r2SCAN+rVV10 run on a free-standing (0001) film of 6 cation layers cut from wurtzite (P63mc) AlN, 2×2 cell, with 2 × (OH⁻ added on the positive face and H⁺ added on the negative face) per 33 Å² cell (remark: not checked against measurements) finished: average bond length in cation layer 1 from the positive polar surface = 1.915 angstrom, average bond length in cation layer 2 from the positive polar surface = 1.870 angstrom, average bond length in cation layer 3 from the positive polar surface = 1.874 angstrom, average bond length in cation layer 4 from the positive polar surface = 1.874 angstrom, average bond length in cation layer 5 from the positive polar surface = 1.873 angstrom, average bond length in cation layer 6 from the positive polar surface = 1.861 angstrom
ωB97M-V//ωB97X-D3(BJ) run on gas-phase dissociative ionization e⁻ + Si(NMe2)2(OiPr) → Si(NMe2)2⁺ + OiPr + 2 e⁻ (remark: not checked against measurements) finished: thermochemical threshold at 0 K = 10.40 eV
transition-state theory on rev-vdW-DF2//r2SCAN+rVV10 run on SiO2(101) (α-cristobalite, NH2 coverage 4.9 nm⁻²), reaction NH2* + BuSH → SBu* + NH3 (BuSH = butanethiol), cell footprint 1.63 nm², gas pressure set to 10 Pa (remark: this method missed its lab check on sticking probabilities; a higher saddle may lie on the way; the slab has a lower form; the surface is metastable, as it has a lower form) finished: activation energy of the reaction from the adsorbed state, from the local Arrhenius slope at 250 °C = 0.99 eV, log10 of the first-order rate constant for reaction of the adsorbed species, in s⁻¹, at 250 °C = 1.2, base-10 logarithm of the reverse rate coefficient in s⁻¹ at 250 °C = 11.7, lg of the reactive collision probability at the surface at 250 °C = -11.3
r²SCAN run on substitutional Cl on the O site in amorphous Ga-Zn-O (Ga:Zn = 5:1), charge -1, as a chloride ion, with two electrons trapped near it, with Cl bonded to Ga at 2.31 Å, Ga at 2.40 Å, Ga at 2.70 Å (remark: a learned potential made the glass) finished: maximum harmonic wavenumber ν̃_max of the defect atoms, host held fixed = 321 cm⁻¹, Bader partial charge on that chlorine = -0.66 e
optB88-vdW//rev-vdW-DF2 run on the reaction Ta(NH2)F4* → Ta(HF)(NH)F3* on N-terminated ε-TaN(10-11) (remark: the same calculation in rev-vdW-DF2 missed its lab check) finished: activation energy (Ea) relative to the adsorbed reactant state = 1.62 eV
ωB97M-V//PBE0-D3(BJ) run on gas-phase reaction HfCl3(NiPr2) → HfCl3(NHiPr) + propene (remark: not checked against measurements) finished: reaction enthalpy at 298 K = 77.3 kJ/mol, reaction Gibbs free energy at 298 K and 1 bar = 19 kJ/mol, reaction Gibbs free energy at 500 K and 1 bar = -22 kJ/mol, reaction Gibbs free energy at 700 K and 1 bar = -62 kJ/mol
r2SCAN+rVV10//rev-vdW-DF2 run on reaction 3/2 NiAl(s) + Ni(CH2CHCH2)Cp(g) → 1/2 Ni5Al3(s) + 11/2 C(s) + 5/2 CH4(g) (remark: this method missed its lab check, putting depositions too far uphill) finished: ΔE_elec of reaction = -4.73 eV, free energy of reaction, ΔGr, at 200 °C and a partial pressure of 1 bar for each gas = -5.43 eV, free energy of reaction, ΔGr, at 300 °C and a partial pressure of 1 bar for each gas = -5.56 eV, free energy of reaction, ΔGr, at 400 °C and a partial pressure of 1 bar for each gas = -5.68 eV
transition-state theory on optB88-vdW//r2SCAN+rVV10 run on (0001) surface of β-Si3N4 with 6.0 OH and 6.0 NH groups per square nanometre, tricarbonyl(trimethylenemethane)ruthenium adsorbed on a full inhibitor layer of bis(dimethylamino)dimethylsilane (bound by SiMe2(NMe2)2 + H* → SiC4H12N* + C2H7N; 2.0 per nm²), cell footprint 1.50 nm², gas pressure set to 10 Pa (remark: not checked against measurements; the slab has a lower form; with estimated vibrations) finished: log10 of the equilibrium site occupancy (fraction of sites) by the intact molecule at 250 °C, neglecting reactions = -9.0
r2SCAN+rVV10//rev-vdW-DF2 run on SiI adsorbed on the (10-12) facet of NbSi2 with Si as the terminating layer (remark: the same calculation in rev-vdW-DF2 missed its lab check; a pose with a barely broken bond is lower; some starts fell apart, so it may be short-lived) finished: formation energy w.r.t. SiH4(g) + HI(g) + H2(g) = -1.77 eV
PBEsol on r2SCAN+rVV10 geometries run on freestanding (001)-oriented HfO2 thin film 8 cation layers thick, cut from the ferroelectric orthorhombic Pca2_1 phase, 26 Å² surface cell, each face with 2 O replaced at 2 F per O, polar along [001], faces identified by polarization as cut (remark: not checked against measurements; the film left that phase as it relaxed, and what it became depends on the search; rough, as the bare film leaves this phase) finished: ΔE_rxn per O exchanged for 2 F (clean-slab reference, HF consumed, H2O formed, negative if favored) = -2.320 eV
RPBE//r2SCAN+rVV10 run on N-covered Ge(100) at 9.4 N atoms/nm², starting from the clean p(2×2) buckled-dimer surface, reaction 1/2 N2(g) → N(surface), lateral cell area of 1.28 nm² (remark: r2SCAN+rVV10 missed its lab check on metals; a rebuilt layer, which a real surface needn't reach) finished: mean ΔE_rxn from zero up to this coverage = 0.54 eV, mean ΔE_rxn from 6.2 nm⁻² up to this coverage = 0.56 eV
transition-state theory on r2SCAN+rVV10 run on clean (111) surface of copper, reaction [C2H3O2]* + HfCl4 → Cl* + [C2H3O2]HfCl3* at a full inhibitor layer of acetic acid (bound by AcOH → C2H3O2* + ½ H2; 6.7 per nm²), less one molecule per cell,, cell footprint 1.48 nm², gas pressure set to 10 Pa (remark: not checked against measurements; a higher saddle may lie on the way; from a constrained structure, not a true saddle; the product can fall back, so it assumes a further step that takes 1 s; with estimated vibrations) finished: log10 of the net rate per site in s⁻¹ at 150 °C, ignoring competing reactions = -4.5, log10 of the net rate per site in s⁻¹ at 250 °C, ignoring competing reactions = -3.7, log10 of the net rate per site in s⁻¹ at 350 °C, ignoring competing reactions = -3.1
r2SCAN+rVV10 run on amorphous AlOF, ligand transfer F* + TiCl4 → Cl* + TiFCl3, which hands Cl to a top Al atom (originally bonded to 4 F and 2 O), 1.39 nm² cell (remark: not checked against measurements; one site of one small amorphous model; the starting site has a lower form) finished: adsorption energy E_ads prior to reaction, with negative values for exothermic adsorption = -1.53 eV, reaction energy from the separated reactants to the adsorbed products, before desorption = -0.56 eV, ΔE (separated reactants → separated products, most stable surface structure found) = 0.12 eV
DD-PBE0 on HSE06 geometries run on Si, Al–B complex (Al_Si–B_Si), charge state -1, total spin 1/2, approximate point group C3v (remark: probably depends on the cell's size) finished: net unpaired spin on all aluminum atoms combined = 0.08 electrons, net unpaired spin on all boron atoms combined = 0.18 electrons, net unpaired spin on all silicon atoms combined = 0.74 electrons
LAK on r2SCAN geometries run on a-GaZnO (Ga:Zn = 2:1), O vacancy holding one H (charge 0; as H on metal; the missing O was bonded to 3 Ga; nearest metals Ga at 1.6 Å, Ga at 1.9 Å, Ga at 2.1 Å, Ga at 3.6 Å and Ga at 3.6 Å) (remark: not checked against measurements; a learned potential made the glass; this form is never the stable one in HSE06) finished: rms width of the whole ESR spectrum from In, Ga and H hyperfine coupling = 71.1 mT, RMS field spread σB of the whole In, Ga and H EPR hyperfine pattern about its center of gravity (largest single-nucleus contribution excluded) = 45.2 mT, spin delocalization (participation ratio, fraction of the ~170-atom cell) = 0.048
HISS + transition-state theory with a kT/h prefactor run on host O atom near the interface of a-Al2O3 on a-InGaZn4O7, 1.3 Å into the amorphous Al2O3 from interface 2, total charge +1, reaction: O-H → H on another O, sought towards the channel's middle (remark: one path at one site in one model; the products have a lower arrangement; not checked against measurements) finished: log10 of the ZPE-corrected reverse rate constant in s⁻¹ at 125 °C = 9.8, log10 of the ZPE-corrected reverse rate constant in s⁻¹ at 400 °C = 11.3
r2SCAN on r2SCAN+rVV10 geometries run on gaseous indium tribromide (InBr3), Br atom (bonded to In; one of 3 alike), molecule in isolation finished: ground-state partial charge on Br from Bader analysis = -0.46 e, net Bader charge of the core-ionized bromine atom, core-hole charge included = 0.19 e
rev-vdW-DF2 run on surface decomposition of CH2NH* to CH2N* + H* on the Si termination of NiSi2(111) finished: breaking N-H bond distance at the TS = 1.55 angstrom, ν‡ (magnitude of the imaginary frequency, fixed slab) = 1207 cm⁻¹, net adsorbate charge at the transition state from Bader analysis = -1.70 e, change in forward activation energy on including zero-point energy = -0.17 eV
TASK on r2SCAN geometries run on rhombohedral InGaZnO4 (R3m) with Hf substituting for 25% of the Zn (3.1×10²¹ dopants per cm³), Ga/Zn layer-ordered crystal, periodic neutral dopants, pristine r2SCAN cell, no SOC (remark: not checked against measurements) finished: free-electron-to-donor ratio n/ND = 2
harmonic transition-state theory on optB88-vdW//rev-vdW-DF2 run on Ru(0001) surface reaction step Al(CH3)3F(s) + RuF4(s) → Al(CH3)2F(s) + Ru(CH3)F4(s), with (s) denoting an adsorbed surface species (remark: the same calculation in rev-vdW-DF2 missed its lab check on barriers; a bond is so stretched that an adsorbate may be little more than its pieces; a pose with a barely broken bond is lower; the path may not begin at the reactant's pose; only an estimate, as no saddle converged; a reactant or product has no intact minimum; further bonds break past the saddle) finished: lg(kf/s⁻¹) at 200 °C, site-normalised, unit coverages = -1.6, lg(kf/s⁻¹) at 300 °C, site-normalised, unit coverages = 0.9, lg(kf/s⁻¹) at 400 °C, site-normalised, unit coverages = 2.6
r2SCAN+rVV10 run on initially bare MgO(100), after replacing 2.8 O per nm² by 2 F each, 1.41 nm² cell (remark: a rebuilt layer, which a real surface needn't reach) finished: initial mean Bader charge on lifted surface Mg with 4 bonds to added F = 1.74 e, post-modification mean Bader charge, lifted surface Mg bonded to 4 added F = 1.80 e
DD-PBE0 on HSE06 geometries run on InGaZnO4 [P2/m, #10], substitutional N impurity at the O site, Ga and Zn ordered in rows, charge 0, spin 1/2, on the O site with 2 Ga and 2 Zn at a mean 2.03 Å, about Cs symmetry, nucleus: O with 1 Ga at 1.95 Å and 3 In at 2.20 to 2.22 Å, 2.83 Å from the atom with the most spin, mean of 2 alike finished: ¹⁷O isotropic hyperfine coupling constant = -6.58 MHz, A_dip(¹⁷O) (A∥ = A_iso + 2A_dip) = -4.10 MHz, ¹⁷O nuclear quadrupole coupling e²Qq/h = -1.40 MHz, net spin within the atom's Voronoi cell = 0.022 electrons
r²SCAN run on an extra Tl atom in amorphous InGaZnO4, charge +3, mean over cells' lowest sites (remark: a learned potential made the glass) finished: Bader charge of Tl = 1.58 e, net magnetic moment (spin) = 0 Bohr magnetons
ωB97M-V//ωB97X-D3(BJ) run on gas-phase abstraction Co(tmeda)Cl2 + H → Co(CH3N(CH2)CH2CH2N(CH3)CH3)Cl2 + H2, tmeda: tetramethylethylenediamine (remark: this method missed its lab check on transition metals' reaction enthalpies; spin-contaminated) finished: enthalpy of reaction at 298 K = -66.3 kJ/mol, Gibbs free energy change for the reaction at 100 °C and 1 bar = -70.1 kJ/mol, Gibbs free energy change for the reaction at 200 °C and 1 bar = -71.3 kJ/mol, Gibbs free energy change for the reaction at 300 °C and 1 bar = -72.7 kJ/mol, Gibbs free energy change for the reaction at 400 °C and 1 bar = -74.1 kJ/mol